GGA-PBEsol run on low-cristobalite SiO2(101) (single-silanol coverage: 4.9 nm⁻²), band of the Si-O stretch of O bonded to Hf and Si (mixed with the Hf-O stretch of O bonded to Hf and Si; one mode per cell) at the reacting site before the step O-HfI3* + H2O → O-HfI2(OH)* + HI (earlier: HfI4 binds at O-H and loses I as HI), cell area 1.6 nm² (remark: not checked against measurements) finished: IR intensity per cell with the field normal to the surface = 380 km/mol
rev-vdW-DF2 run on Si(110) surface with all other sites capped by H, band of the bend of SiH bonded to three Si (2 modes per cell) beside the reacting site before the step SnH4(g) → SnH3* + H* (at two bonded surface atoms (bare Si and bare Si)), cell area 1.3 nm² (remark: not checked against measurements) finished: IR intensity per cell with the field normal to the surface = 1.2 km/mol
GGA-PBEsol run on β-Si3N4(0001) with 6.0 NH2/nm² and 6.0 NH/nm², band of the bend of CH bonded to two C (mixed with the C-C stretch of CH bonded to two C; the highest in wavenumber of 9 such; one mode per cell) at the reacting site after the step N-H* + SiPh(OMe)3 → N-SiPh(OMe)2* + MeOH, cell area 1.5 nm² (remark: not checked against measurements; the product may have lower forms) finished: IR intensity per cell with the field normal to the surface = 0.6 km/mol
rev-vdW-DF2 run on InGaZnO4 (amorphous, surface OH: 6.9 nm⁻²), band of the O-H stretch of hydrogen-bonded OH bonded to Ga and In (one mode per cell) at the reacting site before the step O-MoO2Cl* + H2O → O-MoO2(OH)* + HCl (earlier: MoO2Cl2 binds at O-H and loses Cl as HCl), cell area 1.2 nm² (remark: not checked against measurements; one small patch, and a learned potential made the glass) finished: IR intensity per cell with the field normal to the surface = 89 km/mol